{"formula": "amorphous gallium-zinc oxide (1:2 Ga:Zn)", "case": "O atom (bonded to 3 Zn; 3.20 Å from the defect) at an O vacancy holding one H (charge -1; as H on metal; the missing O was bonded to 1 Ga and 3 Zn; nearest metals Zn at 1.7 Å, Ga at 1.9 Å, Zn at 1.9 Å, Zn at 2.0 Å and Zn at 3.5 Å)", "xc": "DFT (r2SCAN)", "remark": "not checked against measurements; a learned potential made the glass; it may ionize in a larger cell; metals trap two of the electrons, and in HSE06 such forms are almost never as stable as charge +1; without the cell's charged background, about 0.2 eV higher per unit of positive charge; with the core hole its sign may differ", "O 1s XPS binding energy shift (initial-state approximation) referenced to the mean of all O sites in the defect-free film [eV]": -0.64, "initial-state ΔBE(O 1s) vs. the same atom without the defect [eV]": -0.15}
{"formula": "wurtzite ZnO", "sg": "P63mc", "case": "N on O's site next to a vacancy of O, charge +2, Cs symmetry, local vibrational mode: the only one", "xc": "DFT (r2SCAN)", "mode kinetic energy fraction on the defect N": 0.88, "kinetic energy fraction of the mode localized on a Zn neighbor at 1.87 Å from the defect N": 0.06, "kinetic energy fraction of the mode localized on a Zn neighbor at 1.93 Å from the defect N": 0.03, "angle of the mode eigenvector to the crystallographic c axis at the defect's nitrogen atom [deg]": 39}
{"formula": "amorphous indium-zinc oxide (5:1 In:Zn)", "case": "O atom (of a hydroxyl; neighbours In at 2.26 Å (which has 6 O), In at 2.30 Å (5 O), In at 2.33 Å (6 O); H at 1.007 Å; 1.01 Å from the defect) at interstitial H (charge +1; as a hydroxyl; nearest metals In at 2.6 Å, In at 2.7 Å, In at 2.8 Å, In at 2.9 Å and In at 3.0 Å), 1 eV broadening, energy scale calibrated to ZnO's measured peak", "xc": "r2SCAN with a full core hole", "remark": "not checked against measurements; a learned potential made the glass", "O K-edge σ_abs at peak 1 of 3 [Mb]": 0.85, "σ_peak (O K-edge, 2nd of 3 peaks) [Mb]": 1.25, "photoabsorption cross-section σ at the 3rd of 3 O K-edge peaks [Mb]": 0.35}
{"formula": "antiparallel bilayer of GaSe-type InS on ZrSe2 sliding from AbC AccA to AbC BaaB stacking", "case": "sites lettered from the bottom, anions in capitals, strained to a common lattice", "xc": "r2SCAN+rVV10", "remark": "not checked against measurements", "cell parameter a [Å]": 3.824, "ZrSe₂ layer biaxial strain [%]": 0.86, "biaxial strain of the GaSe-type InS layer [%]": -0.83, "change in the electrostatic potential rise from the vacuum below to the vacuum above [mV]": -36.4, "out-of-plane 2D switchable polarisation (magnitude of ΔP_z/2) [pC/m]": 0.161, "interlayer binding energy (in AbC AccA stacking) [meV/Å²]": 16.01}
{"formula": "heavily doped AlP (F-43m) with 3.12% substitution of Al by Sn ([Sn] = 7.6×10²⁰ cm⁻³)", "case": "periodic array of neutral dopants, at the undoped r2SCAN lattice, no spin-orbit coupling", "xc": "LAK on r2SCAN geometries", "remark": "the same calculation in HSE06 missed its lab check", "Fermi level with the valence band maximum set to zero [eV]": 2.683, "electron Drude effective mass [m_e]": 0.480, "bare plasma energy [eV]": 1.48}
{"formula": "Os", "sg": "P63/mmc", "case": "In on Os's site at the I2 stacking fault on (0001)", "xc": "DFT (r2SCAN)", "remark": "not checked against measurements; the reference site may not be converged", "segregation energy at the site closest to the fault plane (negative = bound) [eV]": -1.014}
{"formula": "cubic ZnTe", "sg": "No. 216", "case": "hydrogen substituting for tellurium, charge +1, H relaxed off the site, like an interstitial beside a vacancy, no free-carrier scattering, 1e20 defects/cm³", "xc": "r2SCAN + T-matrix and Boltzmann transport", "remark": "this method missed its lab check on dopants that give free carriers; the defect's scattering is probably a little low", "κ_lat at 300 K with the defect modeled as a pure force-constant perturbation [W m-1 K-1]": 6.65}
{"formula": "monoclinic HfO2", "sg": "P21/c", "case": "Ta on Hf's site next to interstitial N, charge -3, spin 1/2, about C1 symmetry, nucleus: O with 1 Ta at 2.00 Å and 2 Hf at 2.03 Å, 2.0 Å from the atom with the most spin", "xc": "DD-PBE0 on HSE06 geometries", "isotropic hyperfine interaction with the oxygen-17 nucleus [MHz]": -0.48, "anisotropic part b of the ¹⁷O hyperfine interaction (A∥ = a_iso + 2b) [MHz]": -3.69, "¹⁷O nuclear quadrupole coupling e²Qq/h [MHz]": 2.10, "N↑ − N↓ in the atom's Voronoi cell [electrons]": 0.035}